compound  case  method  computed smallest direct gap [eV]
Hg1 S2 Zn1  (110) slab, about 8 Å thick (on the ordered crystal's own axes), with Te for the outermost S  N12-SX  2.402